Simulation summary

Q: What does a mean-field microkinetic model on RPBE//rev-vdW-DF2 (worse than guessing on published processes) give for thermal ALD of Al3Ti on Al-terminated Al3Ti(110) from Ti(N(CH3)2)2Cl2, then Al(N(CH3)2)3, then H2 (doses: 10 Pa for 2 s then 100 Pa for 10 s then 100 Pa for 10 s, with 5 s purges) (remark: this model missed its lab check; growth from the precursor alone may be false; the model has no sink for the precursor's carbon, so any that stays limits growth; saturation is unsure, as dense layers rebuild the surface; no growth of Al3Ti, with solid TiC favoured; that may be false, as this functional puts deposition too far uphill)?
A: The net growth per cycle of aluminum at a deposition temperature of 100 °C is -0.024 atoms/nm² and the net growth per cycle of titanium at a deposition temperature of 100 °C is 0.00 atoms/nm².

Q: What does a mean-field microkinetic model on rev-vdW-DF2 (worse than guessing on published processes) give for thermal ALD of Ni2Al3 on an aluminum-terminated Ni2Al3(10-11) substrate with bis(cyclopentadienyl)nickel as the precursor followed by AlH(CH3)2 as the co-reactant (doses: 10 Pa for 2 s then 100 Pa for 10 s, with 5 s purges) (remark: this model missed its lab check; the model has no sink for the precursor's carbon, so any that stays limits growth; the cycles deposit an excess of the co-reactant's metal, with solid Al4C3 favoured; the co-reactant alone keeps depositing its own metal)?
A: The net growth per cycle of aluminum at a deposition temperature of 100 °C is 330 atoms/nm² and the net growth per cycle of nickel at a deposition temperature of 100 °C is 0.00 atoms/nm².

Task: estimate the result of a mean-field microkinetic model on optB88-vdW//rev-vdW-DF2 (worse than guessing on published processes) for thermal ALD of CuAl2 on Al/Cu-terminated θ-CuAl2(101) from Cu(acac)2, then Al(CH3)3, then H2 (doses: 10 Pa for 2 s then 100 Pa for 10 s then 100 Pa for 10 s, with 5 s purges, acac: acetylacetonate) (remark: this model missed its lab check; growth from the precursor alone may be false; the precursor already loosens a ligand as it lands; the model has no sink for the precursor's carbon, so any that stays limits growth; saturation is unsure, as dense layers rebuild the surface; self-limited growth, off the film's composition, with solid C favoured; not yet steady).
Answer: net growth per cycle of aluminum at a deposition temperature of 300 °C 0.13 atoms/nm² and net growth per cycle of copper at a deposition temperature of 300 °C 0.29 atoms/nm²

Task: estimate the result of a mean-field microkinetic model on optB88-vdW//rev-vdW-DF2 (worse than guessing on published processes) for thermal ALD of RuAl on Al/Ru-terminated RuAl(110) from Ru(tmm)(CO)3, then Al(CH3CH(CH2)CH3)3 (doses: 10 Pa for 2 s then 100 Pa for 10 s, with 5 s purges, tmm: trimethylenemethane) (remark: this model missed its lab check; the model has no sink for the precursor's carbon, so any that stays limits growth; no growth of RuAl, with solid C favoured; that may be false, as this functional puts deposition too far uphill; the co-reactant alone keeps depositing its own metal; not yet steady).
Answer: net growth per cycle of aluminum at a deposition temperature of 400 °C 0.0084 atoms/nm² and net growth per cycle of ruthenium at a deposition temperature of 400 °C 0.00 atoms/nm²

Q: What does a mean-field microkinetic model on rev-vdW-DF2 (worse than guessing on published processes) give for thermal ALD of CuAl on Al/Cu-terminated η2-CuAl(001) (axes b < c < a) from Cu(hfac)(vtms), then Al(C2H5)3 (doses: 10 Pa for 2 s then 100 Pa for 10 s, with 5 s purges, hfac: hexafluoroacetylacetonate, vtms: vinyltrimethylsilane, SiC5H12) (remark: this model missed its lab check; the precursor already loosens a ligand as it lands; the model has no sink for the precursor's carbon, so any that stays limits growth; saturation is unsure, as dense layers rebuild the surface; no growth of CuAl, with solid C favoured; that may be false, as this functional puts deposition too far uphill; the co-reactant alone keeps depositing its own metal)?
A: The net growth per cycle of aluminum at a deposition temperature of 400 °C is 0.20 atoms/nm² and the net growth per cycle of copper at a deposition temperature of 400 °C is 0.013 atoms/nm².

Task: estimate the result of a mean-field microkinetic model on RPBE//rev-vdW-DF2 (worse than guessing on published processes) for thermal atomic layer deposition of NiAl on the Al/Ni-terminated NiAl(110) surface with sequential NiCl2 and Al(CH3CH(CH2)CH3)3 pulses (doses: 10 Pa for 2 s then 100 Pa for 10 s, with 5 s purges) (remark: this model missed its lab check; growth may be false or begin too cold, as the functionals may put it too far downhill; growth from the precursor alone may be false; no growth of NiAl).
Answer: net growth per cycle of aluminum at a deposition temperature of 300 °C 0.00 atoms/nm² and net growth per cycle of nickel at a deposition temperature of 300 °C 0.00 atoms/nm²

Task: estimate the result of a mean-field microkinetic model on optB88-vdW//rev-vdW-DF2 (worse than guessing on published processes) for thermal ALD of CoAl on Al/Co-terminated CoAl(110) from Co(tmeda)Cl2, then Al(C2H5)3 (doses: 10 Pa for 2 s then 100 Pa for 10 s, with 5 s purges, tmeda: tetramethylethylenediamine) (remark: this model missed its lab check; the model has no sink for the precursor's carbon, so any that stays limits growth; no growth of CoAl, with solid C favoured; that may be false, as this functional puts deposition too far uphill).
Answer: net growth per cycle of aluminum at a deposition temperature of 100 °C 0.00 atoms/nm², net growth per cycle of cobalt at a deposition temperature of 100 °C 0.00 atoms/nm², net growth per cycle of aluminum at a deposition temperature of 200 °C 0.085 atoms/nm² and net growth per cycle of cobalt at a deposition temperature of 200 °C 0.00 atoms/nm²

Q: What does a mean-field microkinetic model on optB88-vdW//rev-vdW-DF2 (worse than guessing on published processes) give for thermal ALD of TiAl on Al-terminated γ-TiAl(110) from Ti(CH3CH(CH3)O)4, then Al(N(CH3)2)3, then H2 (doses: 10 Pa for 2 s then 100 Pa for 10 s then 100 Pa for 10 s, with 5 s purges) (remark: this model missed its lab check; the model has no sink for the precursor's carbon, so any that stays limits growth; saturation is unsure, as dense layers rebuild the surface; no growth of TiAl, with solid TiC favoured; that may be false, as this functional puts deposition too far uphill; not yet steady)?
A: The net growth per cycle of aluminum at a deposition temperature of 400 °C is 0.00 atoms/nm².

Q: What does a mean-field microkinetic model on rev-vdW-DF2 (worse than guessing on published processes) give for thermal ALD of RhAl on Al/Rh-terminated RhAl(110) from Rh(Me-amd)(CO)2, then Al(CH3)3, then H2 (doses: 10 Pa for 2 s then 100 Pa for 10 s then 100 Pa for 10 s, with 5 s purges, Me-amd: N,N'-dimethylacetamidinate) (remark: this model missed its lab check; growth from the precursor alone may be false; the precursor already loosens a ligand as it lands; the model has no sink for the precursor's carbon, so any that stays limits growth; by-products leave only because the model's crowding weakens their binding; unlimited, CVD-like growth from an endless supply of gas, off the film's composition, with solid AlN favoured)?
A: The net growth per cycle of aluminum at a deposition temperature of 200 °C is 0.11 atoms/nm² and the net growth per cycle of rhodium at a deposition temperature of 200 °C is 580 atoms/nm².